Simulation summary

electron-impact fragmentation of GeCl2(NH3) gas into the anion GeCl2⁻ and the cation NH3⁺ | r2SCAN-D4//ωB97X-D3(BJ) (remark: not checked against measurements) | thermochemical threshold E_th(0 K) 9.30 eV
gas-phase dissociative electron attachment e⁻ + La(OMe)2 → La(OMe) + OCH3⁻ | ωB97M-V//ωB97X-D3(BJ) (remark: not checked against measurements) | thermochemical threshold E_th(0 K) 3.07 eV